At the DFT-PBE level, GdEuO2 (11-20) (#160) (d_slab = 7.7 Å) shows an ionization potential of 2.56 eV.
At the DFT-r2SCAN level, Ge (111) (13.1-Å-thick slab passivated with hydrogen) shows an ionization potential of 4.57 eV.
According to PBE+D3(BJ), a sheet of SnPt2Se6 (C2/m) (1 layer) has an ionization potential of 5.41 eV.
At the DFT (LDA) level, the (100) surface of SiGeO4 (P21) (4.4 Å film) shows an ionization potential of 8.66 eV.
According to DFT (LDA), InAlO3 (11-20) (#160) (d_slab = 9.7 Å) has an ionization potential of 6.00 eV.
According to DFT (LDA), ordered In0.4Ga0.6P (11-20) (#160) (d_slab = 5.9 Å) has an ionization potential of 5.45 eV.
According to HSE06@PBE, t-ZrO2 (100) (d_slab = 14.3 Å) (remark: doubtful: the cells may differ in a second way, such as a distortion that only some of them made, so their differences needn't come from the stated change) has an ionization potential of 6.95 eV.
According to HSEsol, Si (111) (6.3-Å-thick slab passivated with hydrogen) has an ionization potential of 5.35 eV.
According to DFT-r2SCAN, GeSc2Te4 (100) (#119) (d_slab = 14.6 Å) has an ionization potential of 4.84 eV.
According to optB88-vdW, the (11-20) surface of Al2GaP2As (P3m1) (3.9 Å film) has an ionization potential of 5.99 eV.
According to optB88-vdW, PtSeTe (11-20) (#156) (d_slab = 3.9 Å) has an ionization potential of 4.81 eV.
At the WC level, ordered Ba0.5Sr0.5O (110) (#123) (d_slab = 8.2 Å) shows an ionization potential of 2.47 eV.